Computed values

1. Ag2KAsCl6 (R-3, No. 148): HSE06+BSE Eb^exc of the direct-exciton ground state 1.056 eV, lowest optically allowed excitonic transition energy 3.265 eV, refractive index at 589 nm including excitonic effects 2.100
2. SnK2TeO6 (R3, No. 146): HSE06+BSE Eb^exc of the direct-exciton ground state 1.035 eV, refractive index at 589 nm including excitonic effects 1.893
3. zircon-type yttrium vanadate, -4.5% equibiaxial strain in (001), other strain components zero: HSE06+BSE Eb^exc of the direct-exciton ground state 0.796 eV, refractive index at 589 nm including excitonic effects 2.149; vs experiment: unstrained YVO4 (zircon type, I41/amd): refractive index 1.98 (at 589 nm, synthetic)
4. NaCdPS4 (I-4): HSE06+BSE Eb^exc of the direct-exciton ground state 1.180 eV, lowest optically allowed excitonic transition energy 3.633 eV, refractive index at 589 nm including excitonic effects 2.292
5. AlGaK2O4 (I-4, No. 82): HSE06+BSE Eb^exc of the direct-exciton ground state 0.735 eV, refractive index at 589 nm including excitonic effects 1.768
6. Al2GaScN4 (P3m1, No. 156): HSE06+BSE Eb^exc of the direct-exciton ground state 0.344 eV, lowest optically allowed excitonic transition energy 3.921 eV, refractive index at 589 nm including excitonic effects 2.445
7. CsCaBrCl2 (P4/mbm): G0W0+BSE Eb^exc of the direct-exciton ground state 0.935 eV, lowest optically allowed excitonic transition energy 7.132 eV, refractive index at 589 nm including excitonic effects 1.732
8. Ca4H3F5 (P-43m): HSE06+BSE Eb^exc of the direct-exciton ground state 1.842 eV, lowest optically allowed excitonic transition energy 5.000 eV, refractive index at 589 nm including excitonic effects 1.760
9. TiZr2HfO8 (P-42m, No. 111), (100) plane strained biaxially by -1%: G0W0+BSE Eb^exc of the direct-exciton ground state 0.620 eV, lowest optically allowed excitonic transition energy 4.865 eV, refractive index at 589 nm including excitonic effects 2.310
10. AgAlO2 (silver aluminium oxide) (I-42d, No. 122): G0W0+BSE Eb^exc of the direct-exciton ground state 0.456 eV, lowest optically allowed excitonic transition energy 2.848 eV, refractive index at 589 nm including excitonic effects 1.928
11. SnTi2Sr2O8 (C2/m, No. 12): G0W0+BSE Eb^exc of the direct-exciton ground state 1.054 eV, lowest optically allowed excitonic transition energy 4.336 eV, refractive index at 589 nm including excitonic effects 2.055
12. SO2 (sulfur(IV) oxide) (P2_1, No. 4), pressurized to 6 GPa: HSE06+BSE Eb^exc of the direct-exciton ground state 1.930 eV, lowest optically allowed excitonic transition energy 2.103 eV
13. NaYS2 (R3m): HSE06+BSE Eb^exc of the direct-exciton ground state 0.609 eV, lowest optically allowed excitonic transition energy 3.422 eV, refractive index at 589 nm including excitonic effects 2.525
14. vacancy-ordered double perovskite Cs2PbCl6 (Fm-3m): evGW+BSE Eb^exc of the direct-exciton ground state 1.541 eV, lowest optically allowed excitonic transition energy 3.402 eV, refractive index at 589 nm including excitonic effects 1.743
15. Ta2O5 (tantalum(V) oxide) (Cmmm, No. 65): HSE06+BSE Eb^exc of the direct-exciton ground state 0.451 eV, refractive index at 589 nm including excitonic effects 2.328; vs experiment: Ta2O5 (phase not stated): refractive index 2.28 (at 400 nm)
16. RbIO3 (rubidium iodate) (R3m, No. 160): G0W0+BSE Eb^exc of the direct-exciton ground state 0.594 eV, lowest optically allowed excitonic transition energy 4.060 eV, refractive index at 589 nm including excitonic effects 1.933
17. CuSr2O2Cl (R-3m, No. 166): HSE06+BSE Eb^exc of the direct-exciton ground state 1.613 eV, lowest optically allowed excitonic transition energy 2.828 eV
18. ScAlCl6 (C2), on the lattice of YAlCl6: HSE06+BSE Eb^exc of the direct-exciton ground state 1.538 eV, lowest optically allowed excitonic transition energy 3.780 eV, refractive index at 589 nm including excitonic effects 1.941
19. GaVO4 (gallium orthovanadate) (Cmcm, No. 63): HSE06+BSE Eb^exc of the direct-exciton ground state 1.114 eV, lowest optically allowed excitonic transition energy 3.756 eV, refractive index at 589 nm including excitonic effects 2.141
20. Ta2ScLaO8 (C2, No. 5): G0W0+BSE (remark: doubtful) Eb^exc of the direct-exciton ground state 0.632 eV, lowest optically allowed excitonic transition energy 5.563 eV, refractive index at 589 nm including excitonic effects 2.182
21. InTlNa2F6 (R3, No. 146), shear strain of +4.5% between the [0001] and [11-20] directions: HSE06+BSE Eb^exc of the direct-exciton ground state 1.288 eV, lowest optically allowed excitonic transition energy 4.179 eV, refractive index at 589 nm including excitonic effects 1.742
22. BeO2 (beryllium peroxide) (Pa-3, No. 205): HSE06+BSE Eb^exc of the direct-exciton ground state 1.902 eV, lowest optically allowed excitonic transition energy 4.882 eV, refractive index at 589 nm including excitonic effects 1.907
23. orthorhombic lanthanum orthotantalate, (010) plane strained biaxially by -2.4%: HSE06+BSE (remark: doubtful) Eb^exc of the direct-exciton ground state 0.453 eV, refractive index at 589 nm including excitonic effects 2.240
24. SiGe3O8 (P-4), -1.2% biaxial strain in the (001) plane: HSE06+BSE Eb^exc of the direct-exciton ground state 1.374 eV, lowest optically allowed excitonic transition energy 4.816 eV, refractive index at 589 nm including excitonic effects 1.671